DFT results

Hf-Bi compound Hf8Bi in #139 | r2SCAN | intensity reflection coefficient at 450 nm: 49 % | intensity reflection coefficient at 550 nm: 52 % | intensity reflection coefficient at 633 nm: 51 % | intensity reflection coefficient at 650 nm: 53 %
Mg-Ag compound Mg5Ag4 in #193 | r2SCAN | intensity reflection coefficient at 450 nm: 78 % | intensity reflection coefficient at 550 nm: 81 % | intensity reflection coefficient at 633 nm: 83 % | intensity reflection coefficient at 650 nm: 83 %
Ca-Sc-Ir compound CaSc4Ir5 in #123 | r2SCAN | intensity reflection coefficient at 450 nm: 33 % | intensity reflection coefficient at 550 nm: 56 % | intensity reflection coefficient at 633 nm: 68 % | intensity reflection coefficient at 650 nm: 70 %
Mg-Ir-Bi compound Mg8Ir2Bi3 in #65 | r2SCAN | intensity reflection coefficient at 450 nm: 47 % | intensity reflection coefficient at 550 nm: 55 % | intensity reflection coefficient at 633 nm: 58 % | intensity reflection coefficient at 650 nm: 58 %
Ca-Rh-Sn compound Ca4RhSn8 in #25 | r2SCAN | intensity reflection coefficient at 450 nm: 52 % | intensity reflection coefficient at 550 nm: 62 % | intensity reflection coefficient at 633 nm: 68 % | intensity reflection coefficient at 650 nm: 69 %
Cr-Zn-Al compound CrZnAl2 in #139 | r2SCAN | intensity reflection coefficient at 450 nm: 61 % | intensity reflection coefficient at 550 nm: 56 % | intensity reflection coefficient at 633 nm: 54 % | intensity reflection coefficient at 650 nm: 53 %
Ho-Zn compound HoZn2 in #74 | r2SCAN | intensity reflection coefficient at 450 nm: 43 % | intensity reflection coefficient at 550 nm: 54 % | intensity reflection coefficient at 633 nm: 57 % | intensity reflection coefficient at 650 nm: 59 %
Sc6AsP2S3 in #12 | r2SCAN | intensity reflection coefficient at 450 nm: 31 % | intensity reflection coefficient at 550 nm: 26 % | intensity reflection coefficient at 633 nm: 22 % | intensity reflection coefficient at 650 nm: 21 %
ThRh in Cmcm | r2SCAN | intensity reflection coefficient at 450 nm: 51 % | intensity reflection coefficient at 550 nm: 54 % | intensity reflection coefficient at 633 nm: 55 % | intensity reflection coefficient at 650 nm: 55 %
Ta-Nb-Ru compound Ta5NbRu4 in #12 | r2SCAN | intensity reflection coefficient at 450 nm: 59 % | intensity reflection coefficient at 550 nm: 60 % | intensity reflection coefficient at 633 nm: 60 % | intensity reflection coefficient at 650 nm: 60 %
La5CS4 in I4/m | r2SCAN | intensity reflection coefficient at 450 nm: 18 % | intensity reflection coefficient at 550 nm: 15 % | intensity reflection coefficient at 633 nm: 19 % | intensity reflection coefficient at 650 nm: 20 %
Ba3ScSb2O9 in #164 | r2SCAN | intensity reflection coefficient at 450 nm: 12 % | intensity reflection coefficient at 550 nm: 10 % | intensity reflection coefficient at 633 nm: 13 % | intensity reflection coefficient at 650 nm: 14 %